Calculated properties

Within DFT-r2SCAN, cubic sodium magnesium trifluoride is found to have a density of 2.95 g/cm³, an energy above competing phases of 50 meV/atom and a cohesive energy of 4.55 eV/atom. In experiments on NaMgF3 (orthorhombic perovskite (neighborite), Pnma), the density is 3.06 g/cm³.
fcc nickel monohydride was studied in DFT-r2SCAN, where its resistivity at 300 K of a square wire 8 nm wide in r2SCAN equals 15.4 μΩ cm.
PSCl [Ama2] was studied in r2SCAN+D4, where its volume equals 27.5 Å³ per atom.
Within DFT-r2SCAN, BaCo2Ge2O7 [Cmcm] is found to have a density of 4.68 g/cm³, an energy above competing phases of 40 meV/atom and a cohesive energy of 5.13 eV/atom.
Within r2SCAN+rVV10, CsClF [Pbam] is found to have a magnetic moment of 0.00 μB per atom.
Within DFT-r2SCAN, Li5Cu2Si2 [P-3m1] is found to have a density of 3.01 g/cm³, an energy above competing phases of -19 meV/atom, a cohesive energy of 3.06 eV/atom and a states at Fermi level of 0.13 per eV per atom.
Within r2SCAN+rVV10, CsLaSnSe4 [P2_1] is found to have a depth of the polar well of 10.6 meV per atom and a barrier to reversing the polarisation of 10.6 meV per atom.
Within DFT-HSE06, AgMoO2(AsO4) [Pnma] is found to have a theoretical band gap of 3.21 eV.
Ti2AuB3 [P-3m1] was studied in DFT-r2SCAN, where its formation energy equals -0.90 eV per atom.
caesium tetrafluorobromate [Immm] was studied in DFT-r2SCAN, where its electronic permittivity by r2SCAN equals 2.53.
Within the learned potential PET-MAD, at its own relaxed structure and not DFT's, PtAlSi [F-43m] is found to have a volume in a learned potential, at its own relaxed structure of 16.39 Å³ per atom, a formation energy in a learned potential, at its own relaxed structures of -0.803 eV per atom and an energy above rivals in a learned potential, at its own relaxed structures of -45 meV per atom.
LiMg2O2 [R-3m] was studied in r2SCAN+rVV10, for the best-conducting or the mean polarisation, where its photon energy at which transitions between bands give an ε2 of 1 for the best-conducting or the mean polarisation equals 1.03 eV and its energy of the lowest plasmon for the best-conducting or the mean polarisation equals 0.82 eV.